Compound; Case; Functional; Remark; Result
hexagonal boron nitride; N-site C adjacent to a vacant N site, measured cell parameters, net charge +1, electron spin 1/2, defect symmetry close to Cs; r2SCAN on HSE06 geometries; -; "spin population summed over all B atoms 0.10 electrons; spin population summed over all C atoms 0.57 electrons; spin population summed over all N atoms 0.32 electrons"
heavily doped ZnTe (F-43m) with 3.12% substitution of Te by Br ([Br] = 5.6×10²⁰ cm⁻³); periodic dopant array, charge state q = 0, cell fixed to the undoped r2SCAN+rVV10 lattice, no SOC; TASK on r2SCAN geometries; not checked against measurements; "valence-band shift ΔEv relative to the undoped crystal, aligned at the host cores -0.077 eV; Bloch spectral weight of the VB edge 97 %; fraction of the valence band edge state on bromine 0.6 %; dopant-induced CB edge shift (host-core reference) -0.247 eV; spectral weight retained by the conduction band edge 67 %; Br contribution to the conduction band minimum 3.5 %"